## CSi (F-43m), He interstitial at the Si-core 90° Shockley partial dislocation, Burgers vector 1/6⟨112⟩, line along ⟨110⟩, glide plane (111), core structure: glide set, with the double-period reconstruction, one defect per 12.3 Å of line
DFT-r2SCAN results
remark: this method missed its lab check in Si
binding energy to the dislocation in charge state 0 (positive = attractive): 1.15 eV

## Si (Fd-3m), Mn_i at the core of the undissociated screw dislocation, Burgers vector 1/2⟨110⟩, line along ⟨110⟩, core structure: glide set, reconstructed with a double period, one defect per 15.4 Å of line
DFT-r2SCAN results
remark: this method missed its lab check; the clean core has a lower form, which was corrected for
binding energy to the dislocation (positive = attractive) at a Fermi level 0.21 eV above the VBM: 0.77 eV
binding energy to the dislocation (positive = attractive) at a Fermi level 0.57 eV above the VBM: 0.74 eV

## Ta (Im-3m), argon replacing tantalum at the pure screw (1/2)⟨111⟩ dislocation, Burgers vector 1/2⟨111⟩, line along ⟨111⟩, one defect per 8.5 Å of line
DFT-PBEsol results
remark: the same calculation in r2SCAN missed its lab check
Eb to the dislocation, positive if attractive: 0.57 eV

## AsGa (F-43m), substitutional Fe on the Ga site at the As core of the vacancy Frank partial, Burgers vector 1/3⟨111⟩, line along ⟨110⟩, fault plane (111), lowest core structure found, one defect per 16.0 Å of line
HSE06 on r2SCAN geometries results
remark: the same calculation in r2SCAN missed its lab check in Si; includes the potential of a charged line, which depends on the cell
binding energy to the dislocation (positive = attractive) at a Fermi level 0.26 eV above the VBM: 0.81 eV
binding energy to the dislocation (positive = attractive) at a Fermi level 1.22 eV above the VBM: 0.62 eV

## InP (F-43m), substitutional Cd on the In site at the P-core 30° Shockley partial, Burgers vector 1/6⟨112⟩, line along ⟨110⟩, glide plane (111), core structure: glide set, with its core atoms paired along the line, one defect per 16.7 Å of line
HSE06 on r2SCAN geometries results
remark: the same calculation in r2SCAN missed its lab check in Si; includes the potential of a charged line, which depends on the cell
binding energy to the dislocation in charge state -1 (positive = attractive): 0.41 eV